DFT results

## ZnThTeO6 (Pna21)
hybrid DFT (HSE06) results
net spin moment: 0.00 Bohr magnetons per atom